First-principles data

polar dissociation of an isolated MoSCl4 molecule to MoCl4⁺ and S⁻ by electron impact / CCSD(T)//ωB97X-D3(BJ) (remark: not checked against measurements; some of this molecule's thresholds have a large triples correction) / thermochemical reaction threshold ΔE(0 K) 9.70 eV
the gas-phase ion-pair formation e⁻ + MoCpCl(CO)2 → MoCl(CO)2⁺ + Cp⁻ + e⁻ / ωB97M-V//ωB97X-D3(BJ) (remark: not checked against measurements; a ground state's spin is unsure) / thermochemical reaction threshold ΔE(0 K) 9.99 eV